Simulation summary

bare Mo(110), surface Mo atom (bonded to 10 Mo, and to N of the adsorbate; 0.1 Å above the adsorbate-free surface's top heavy atom) beside intact adsorbed NF3, coverage 0.89 per nm² / RPBE ΔSCF on r²SCAN+rVV10 geometries (remark: its lab check passed, but had no case like this; at best metastable, as a reacted form is lower) / Mo 3d5/2 core-level binding energy relative to EF (calibrated against one experimental peak): 227.67 eV / Mo 3d5/2 BE shift from the substrate signal: -0.22 eV